compound, space group, case, functional, remark, result
BiCd2Mn2InTe4, Imm2, -, r²SCAN+rVV10, -, elastic shear modulus 13 GPa; Young's modulus (Y) 36 GPa
HfPtGe, Pnma, -, DFT-PBEsol, -, net magnetic moment μ 0.0 μB/atom
RuV2O6, P-1, -, r²SCAN+U, -, formation energy ΔEcp relative to the most competing phases 7 meV per atom; electronic density of states at the Fermi level N(EF) 0.18 per eV per atom
CaCuMgVSe4, P-1, -, DFT-r2SCAN, the magnetic order is undecided, largest local moment 2.07 μ_B; magnetization 0.05 T; magnitude of the spin polarization at the Fermi level 20 %; energy of the lowest non-ferromagnetic order relative to the ferromagnetic state -15 meV per magnetic atom
Nb5Co3, P4/mmm, "double counting: fixed, bands: pbesol, kelvin: 600", PBEsol+DMFT at 600 K with a fixed double counting, -, magnetic-ion share of the DMFT DOS at the gap edge where that share is smaller (0 if gapless or if a wide band sets the gap) 0.00 %
CrHfTiO7, C2, -, r²SCAN+rVV10, -, net magnetic moment μ 0.0 μB/atom
BiMnRhSe4, C2/m, -, r²SCAN+rVV10, -, volume per atom 22 Å3/atom
MgHf2O5, Pnma, ISPIN = 1, DFT-r2SCAN, -, theoretical band gap Eg 5.1 eV